| formula | symmetry | system | functional | remark | result |
|---|---|---|---|---|---|
| gas-phase reaction SnCl3(NMe2) → SnCl3 + NMe2 | - | - | PBE0-D3(BJ) | not checked against measurements | bond dissociation enthalpy (BDE) at 298 K 228.3 kJ mol⁻¹; reaction entropy at 298 K and 1 bar 185 J/(mol K) |
| In-Ga-Zn oxide (amorphous, 2:2:1 metal atomic ratio) | - | O atom (bonded to 2 In and 1 Ga at 1.85 to 2.11 Å), defect-free quenched configuration #4 | HSE06 on r²SCAN geometries | such values missed their lab check; a learned potential made the glass | ¹⁷O quadrupolar coupling constant C_Q 4.75 MHz |
| aqueous-phase peracetic acid oxidation of the Ge-Si bond in a Ge(GeH3)2(OH)-SiH3 cluster representing SiGe | - | 1 M etchant, +3 explicit H2O, multi-step oxidation | r²SCAN-D4/SMD//B3LYP-D4 | this method missed its lab check | G_rel of the reactant complex (RC) at 25 °C, with the infinitely separated reactants set to zero 13.4 kJ mol⁻¹; ΔG (separated reactants → intermediate, bond uncleaved, T = 25 °C) 43.8 kJ mol⁻¹; Gibbs energy of the second transition state relative to the separated reactants (Ge-O forms, Ge-Si breaks and O-O breaks, 25 °C) 35.4 kJ/mol; Gibbs energy ΔG of the post-reactive complex relative to the reactants at infinite separation (25 °C) -419.3 kJ mol⁻¹ |
| electron-impact fragmentation of COCl2 gas into the cation CCl2⁺ and the atomic anion O⁻ | - | - | ωB97M-V//ωB97X-D3(BJ) | not checked against measurements | minimum energy thermochemically required for the reaction at 0 K 14.87 eV |
| SiGe (F-43m) with Bi on 3.12% of the Si sites (7.3×10²⁰ cm⁻³) | - | ordered alloy, periodic array of neutral dopants, at the undoped r2SCAN lattice, no spin-orbit coupling | HSE06 on r²SCAN geometries | this method missed its lab check; the mass is rough, as the band is strongly mixed | electron optical effective mass 0.380 mₑ; plasma energy Ep without background dielectric screening 1.63 eV |
| amorphous HfO2 with 6.7 F per nm² | - | MoF6 adsorbed, 1.19 nm² cell | r²SCAN+rVV10 | not checked against measurements; includes a rearrangement of the surface; one patch of a glass that a learned potential made; the slab has a lower form | adsorption energy for molecular (undissociated) adsorption, negative if favorable -1.72 eV |
| Hf | No. 194 | H bound to a monovacancy, equilibrated vacancies, P_H2 = 1 bar, provided no compound phase forms | PBEsol on rescaled r²SCAN geometries | not checked against measurements | log₁₀ ceq (dissolved H atoms per host atom, T = 100 °C) -23.5; log₁₀ ceq (dissolved H atoms per host atom, T = 400 °C) -14.2; log₁₀ ceq (dissolved H atoms per host atom, T = 800 °C) -9.9 |
| bond-cleaving attack of water, assisted by H3PO4, on the Si–N bond of the SiON cluster model Si(OSiH3)2(NH2)-NHSiH3 in the aqueous phase | - | with 3 extra explicit water molecules and 1 M etchant, via an associative route | PBE0-D3(BJ)/SMD//B3LYP-D4 | this method missed its lab check; probably overstates the barrier, as another protonated group would leave first; ωB97M-V's Si-N barriers are far below those from measured etch rates | Gibbs energy of activation at 25 °C taken as the largest increase from the reactants or any preceding minimum 36.3 kJ mol⁻¹; lg(k/s⁻¹) per bond from Eyring theory at 25 °C and c(etchant) = 1 mol/L 6.4 |
| a-Ga2O3 | - | Ga atom (neighbours O at 1.81, 1.86, 1.86 and 1.86 Å; nearest metal Ga at 2.78 Å; 4.67 Å from the defect) at an O vacancy (charge +1; the missing O was bonded to 3 Ga; nearest metals Ga at 1.7 Å, Ga at 2.5 Å, Ga at 2.6 Å, Ga at 3.6 Å and Ga at 3.6 Å) | HSE06 on r²SCAN geometries | a learned potential made the glass; this form is never the stable one in HSE06 | s-projected atomic spin population (PAW sphere) 0.002 electrons; atomic p spin population (PAW sphere) 0.002 electrons; spin-up minus spin-down d occupation in the atom's PAW sphere 0.001 electrons |
| Pca2₁ ZrO2 with Ce on 12.5% of cation sites, the dopants filling neighbouring cation planes one after another along a | - | no applied stress or strain, modeled with a Zr28Ce4O64 cell | r²SCAN+rVV10 | - | crystal volume per cation-sublattice site 34.83 Å3; average polar distortion amplitude per anion, measured from the fluorite positions 0.280 angstrom |
| TiO2 etching in water (cluster Ti(OH)3-OTi(OH)3, Ti-O bond broken by 2 HF) | - | microsolvated by 3 additional H2O, c(preassociated etchant) = 1 mol/L, entering ligand first adds to the metal center | ωB97M-V/SMD//B3LYP-D4 | this method missed its lab check; includes the metal's uptake of water; the metal may hold too few waters; forms with a further bridge, which can be much lower, were left out | electronic energy of the third intermediate relative to the separated reactants (with the bond whole and a new group other than water on the metal) -155.0 kJ/mol; electronic energy ΔE of transition state 4 (H transfer) with respect to the free reactants -113.0 kJ mol⁻¹; electronic energy of the fourth intermediate relative to the separated reactants (with the bond whole and a new group other than water on the metal) -134.3 kJ/mol; electronic energy of the 5th TS (Ti-O bond breaks) minus the sum of the electronic energies of the isolated reactants -128.1 kJ mol⁻¹; electronic energy of the exit-channel complex relative to the separated-reactant asymptote -133.3 kJ mol⁻¹ |
| the reaction cyclo[CH2CH2CH2CHCHCH]* → chd* + H* on Si-terminated Mo3Si(110) | - | chd: 1,3-cyclohexadiene | harmonic transition-state theory on rev-vdW-DF2 | this method missed its lab check on barriers | log10 of the forward rate coefficient in s⁻¹ at 200 °C 2.8; log10 of the forward rate coefficient in s⁻¹ at 300 °C 4.6; log10 of the forward rate coefficient in s⁻¹ at 400 °C 5.8; 300 °C reverse rate constant per site at unit coverages, log10(k/s⁻¹) 7.9 |